rev-vdW-DF2//r²SCAN+rVV10 run on (101) surface of α-cristobalite SiO2 with 4.9 Q³ silanols per nm², reaction O-InMe2* + glycol → O-InMe(OCH2CH2OH)* + CH4 (co-reactant's ligand exchange; following O-H* + InMe3 → O-InMe2* + CH4; the grafted In is bonded to one O and one OH of the surface), 1.63 nm² supercell (remark: not checked against measurements; includes a rearrangement of the surface) finished: binding energy of the reactant to the surface (negative if bound) = -1.11 eV